{"compound": "trigonal HfZrCO", "space_group": "P3m1", "method": "SevenNet-l3i5 (machine-learned potential)", "shear modulus (Hill average) [GPa]": 63.28, "Young's modulus (Hill average) [GPa]": 172.3, "elastic constant C11 [GPa]": 321.4, "elastic constant C12 [GPa]": 145.2, "elastic constant C13 [GPa]": 149.6, "elastic constant C33 [GPa]": 340.6}